First-principles data

When an O atom (bonded to 1 In and 3 Ga; 2.59 Å from the defect) at an O vacancy holding one H (charge +1; as H on metal; the missing O was bonded to 1 In and 2 Ga; nearest metals Ga at 1.8 Å, In at 2.2 Å, Ga at 2.9 Å, Ga at 3.4 Å and Ga at 3.6 Å) in amorphous In-Ga-Zn-O (In:Ga:Zn = 2:3:1) is calculated with LAK on r2SCAN geometries (remark: such values missed their lab check; a learned potential made the glass; includes a lasting rearrangement of the glass), the quadrupole coupling C_Q of ¹⁷O is 1.96 MHz.

We ran HSE06 on r2SCAN geometries on an O atom (bonded to 2 Ga and 1 Zn; 2.99 Å from the defect) at interstitial H (charge -1; as a hydroxyl; nearest metals Ga at 2.5 Å, Ga at 2.5 Å, Zn at 2.5 Å, Zn at 2.6 Å and Zn at 2.8 Å) in a-GaZnO (Ga:Zn = 1:1) (remark: such values missed their lab check; a learned potential made the glass; metals trap two of the electrons, and in HSE06 such forms are almost never as stable as charge +1) and found that its quadrupole coupling C_Q of ¹⁷O is 6.54 MHz.

We ran LAK on r2SCAN geometries on an O atom (bonded to 4 Zn; 3.15 Å from the defect) at an O vacancy (charge +2; the missing O was bonded to 1 In and 3 Zn; nearest metals In at 2.3 Å, Zn at 2.4 Å, Zn at 2.5 Å, Zn at 2.7 Å and Zn at 3.3 Å) in amorphous In-Zn oxide (In:Zn = 1:2) (remark: such values missed their lab check; a learned potential made the glass) and found that its quadrupole coupling C_Q of ¹⁷O is -2.33 MHz.

We ran LAK on r2SCAN geometries on an O atom (bonded to 3 In and 1 Ga; 3.16 Å from the defect) at interstitial H (charge -1; as a hydroxyl; nearest metals Ga at 2.4 Å, Zn at 2.7 Å, In at 2.7 Å, Ga at 2.9 Å and Ga at 3.0 Å) in non-crystalline InGaZnO4 (remark: such values missed their lab check; a learned potential made the glass; metals trap two of the electrons, and in HSE06 such forms are almost never as stable as charge +1; includes a lasting rearrangement of the glass) and found that its quadrupole coupling C_Q of ¹⁷O is 1.59 MHz.

When an O atom (bonded to 1 In and 2 Ga at 1.84 to 2.04 Å) in a-InGaO (In:Ga = 1:2) (pristine structure from quench run 1) is calculated with r2SCAN meta-GGA (remark: such values missed their lab check; a learned potential made the glass), the quadrupole coupling C_Q of ¹⁷O is 4.64 MHz and the field-gradient asymmetry η is 0.31.

We ran HSE06 on r2SCAN geometries on an O atom (bonded to 2 In and 1 Ga at 1.85 to 2.19 Å) in a-InGaO (In:Ga = 1:1) (pristine structure from quench run 2) (remark: such values missed their lab check; a learned potential made the glass) and found that its quadrupole coupling C_Q of ¹⁷O is -5.43 MHz.

When an O atom (bonded to 3 In and 1 Zn at 1.97 to 2.36 Å) in amorphous In-Ga-Zn oxide (In:Ga:Zn = 10:1:1) (defect-free, quenched sample 4) is calculated with LAK on r2SCAN geometries (remark: such values missed their lab check; a learned potential made the glass; the sign means little, as η is near 1), the quadrupole coupling C_Q of ¹⁷O is -1.37 MHz.

We ran r2SCAN with semicore states on an O atom (bonded to 3 Ga at 1.88 to 1.92 Å) in a-GaZnO (Ga:Zn = 2:1) (pristine structure from quench run 2) (remark: such values missed their lab check; a learned potential made the glass) and found that its quadrupole coupling C_Q of ¹⁷O is 6.20 MHz.

When an O atom (bonded to 4 Ga; 2.94 Å from the defect) at interstitial H (charge +1; as a hydroxyl; nearest metals Ga at 2.5 Å, Ga at 2.7 Å, Ga at 2.8 Å, Ga at 2.8 Å and Ga at 2.8 Å) in amorphous Ga2O3 is calculated with LAK on r2SCAN geometries (remark: such values missed their lab check; a learned potential made the glass), the quadrupole coupling C_Q of ¹⁷O is -1.05 MHz.

We ran HSE06 on r2SCAN geometries on an O atom (bonded to 1 In and 2 Ga; 2.97 Å from the defect) at interstitial H (charge +1; as a hydroxyl; nearest metals Zn at 2.5 Å, Zn at 2.5 Å, In at 2.5 Å, Ga at 2.8 Å and Ga at 2.8 Å) in amorphous In-Ga-Zn-O (In:Ga:Zn = 4:2:3) (remark: such values missed their lab check; a learned potential made the glass) and found that its quadrupole coupling C_Q of ¹⁷O is 5.87 MHz.

When an O atom (bonded to 2 Ga and 1 Zn at 1.83 to 1.95 Å) in amorphous In-Ga-Zn-O (In:Ga:Zn = 5:1:6) (pristine structure from quench run 2) is calculated with r2SCAN with semicore states (remark: such values missed their lab check; a learned potential made the glass), the quadrupole coupling C_Q of ¹⁷O is 4.91 MHz.

We ran LAK on r2SCAN geometries on an O atom (bonded to 4 In; 3.48 Å from the defect) at an O vacancy (charge 0; the missing O was bonded to 4 In; nearest metals In at 1.8 Å, In at 2.0 Å, In at 2.8 Å, In at 2.8 Å and In at 3.7 Å) in a-InZnO (In:Zn = 5:1) (remark: such values missed their lab check; a learned potential made the glass; the structure isn't a minimum in HSE06; it may ionize in a larger cell; includes a lasting rearrangement of the glass) and found that its quadrupole coupling C_Q of ¹⁷O is 2.66 MHz.

We ran r2SCAN meta-GGA on an O atom (bonded to 1 In and 2 Zn; to 2 In and 2 Zn without the defect; 2.76 Å from the defect) at interstitial H (charge -1; as a hydroxyl; nearest metals In at 2.7 Å, In at 2.8 Å, In at 2.8 Å, Ga at 2.9 Å and Zn at 3.3 Å) in amorphous In-Ga-Zn-O (In:Ga:Zn = 3:1:2) (remark: such values missed their lab check; a learned potential made the glass; it may ionize in a larger cell; metals trap two of the electrons, and in HSE06 such forms are almost never as stable as charge +1) and found that its quadrupole coupling C_Q of ¹⁷O is 2.75 MHz and its field-gradient asymmetry η is 0.79.

We ran HSE06 on r2SCAN geometries on an O atom (bonded to 2 In and 1 Ga; 3.38 Å from the defect) at interstitial H (charge +1; as a hydroxyl; nearest metals In at 2.6 Å, In at 2.8 Å, In at 2.8 Å, In at 3.0 Å and Ga at 3.1 Å) in amorphous In-Ga-Zn-O (In:Ga:Zn = 2:1:1) (remark: such values missed their lab check; a learned potential made the glass) and found that its quadrupole coupling C_Q of ¹⁷O is 5.93 MHz.

We ran r2SCAN meta-GGA on an O atom (bonded to 2 In and 1 Ga; 3.42 Å from the defect) (the higher in coupling of 2 such) at interstitial H (charge +1; as a hydroxyl; nearest metals In at 2.5 Å, In at 2.7 Å, In at 2.7 Å, Ga at 2.8 Å and Ga at 2.9 Å) in amorphous In-Ga oxide (In:Ga = 3:1) (remark: such values missed their lab check; a learned potential made the glass; includes a lasting rearrangement of the glass) and found that its quadrupole coupling C_Q of ¹⁷O is 6.24 MHz and its field-gradient asymmetry η is 0.46.

When an O atom (bonded to 1 In and 3 Zn at 1.98 to 2.18 Å) in a-InZnO (In:Zn = 1:3) (pristine structure from quench run 1) is calculated with r2SCAN meta-GGA (remark: such values missed their lab check; a learned potential made the glass), the quadrupole coupling C_Q of ¹⁷O is 2.26 MHz and the field-gradient asymmetry η is 0.38.